DFT-LDA run on tetragonal Ag₂F₅Li₃ (I4/mmm), P = 3 GPa finished: atomic volume = 9.6 Å³/atom